Simulation summary

Task: estimate the PBEsol result for GeMoSi(100) in I4mm, tetragonal (11.5 Å thick film).
Answer: DOS near E_F (about ±0.2 eV) 0.602 states/eV per atom

Q: What does PBEsol+U give for Al2EuGaPt in Fmm2, orthorhombic?
A: The magnetization M is 1.41 μB per atom.

Q: What does LDA (VWN) give for a freestanding sheet of r-boron nitride (layer count 2)?
A: The m_e* is 0.50 m_0.

Task: estimate the PBEsol result for the neutral In vacancy in fluorite-type In2Pt (supercell of 24 atoms).
Answer: DOS near E_F (about ±0.4 eV) 0.386 states/eV per atom

Task: estimate the MS2 result for rock-salt hafnium carbide.
Answer: atomic volume 12.3 Å³ per atom

Q: What does SevenNet-0 (machine-learned potential) give for Hf3O8Zr in Immm, orthorhombic?
A: The bulk modulus K is 192 GPa.

Task: estimate the PBEsol result for the (001) surface of Co2GeSi in P21 (9.0 Å film).
Answer: work function Φ 4.59 eV

Task: estimate the r²SCANh result for a freestanding sheet of Cl4Cr3InO4 in Pmm2, orthorhombic (layer count 2) (remark: doubtful).
Answer: E_vac − E_VBM 6.81 eV

Task: estimate the PET-MAD-S 1.6 (machine-learned potential) result for F2HfTe in P4/mmm, tetragonal.
Answer: atomic volume 24.0 Å³ per atom

Q: What does PBE give for CdO7P2Zn in C2, monoclinic?
A: The harmonic mean of the directional hole effective masses is 1.681 m_0.

Task: estimate the PBE result for the (010) surface of Ta2AsP in Imm2 (3.4 Å film).
Answer: conduction band minimum below the vacuum level 4.74 eV

Task: estimate the PBE result for BaO6RuSnSr in I-4, tetragonal (remark: doubtful: the cell and its end members may not have kept one structure).
Answer: excess enthalpy over a mechanical mixture of I4/m Sr2RuSnO6 and I4/m Ba2RuSnO6 9.066 meV/atom

Q: What does PBE give for CNNbTa(11-20) in R3m, rhombohedral (6.3 Å thick film)?
A: The calculated electronic band gap is 0.00 eV.

Q: What does r²SCAN give for a thin (11-20)-oriented layer of CdO2Zn (thickness: approx. 8 Å, indexing: ordered cell)?
A: The E_vac − E_VBM is 5.92 eV.

Q: What does r²SCAN give for substitutional N on the O site (4-fold site) in scandium oxide in C2/m, monoclinic (substituted fraction x = 1/18)?
A: The net spin magnetisation per cell is 1 μ_B and the maximum local spin moment is 0.628 μ_B.

Task: estimate the PET-OMat-S (machine-learned potential) result for substitutional Nb on the Mo site (site 2 of 2) in Mo3N4W in P-3m1, trigonal (substituted fraction x = 1/12).
Answer: substitution energy -1.06 eV